DFT results

With r2SCAN+rVV10, we obtain for the (001) face of intermetallic WCr (Imma, #74) (17.0 Å film) a workfunction of 4.97 eV. Calculations on MgPbS2 (R-3m) with GGA-PBEsol yield an effective mass of electrons of 0.30 mₑ. With HSE06, we obtain for the (010) face of intermetallic MgPtPd4 (Cmmm, #65) (11.6 Å film) a near-Fermi-level density of states (DOS, window half-width ≈ 0.2 eV) of 0.722 states/eV per atom. Calculations on MnCo4Ni4 (I4/mmm) with r²SCAN yield a near-Fermi-level density of states (DOS, window half-width ≈ 0.2 eV) of 0.910 states/eV per atom, a spin polarisation near the Fermi level of -69.50 %, a Hill-averaged shear modulus GH of 89.81 GPa, a Young's modulus E in the Hill approximation of 234.2 GPa, a second-order elastic constant C11 of 347.0 GPa and a second-order elastic constant C12 of 70.58 GPa.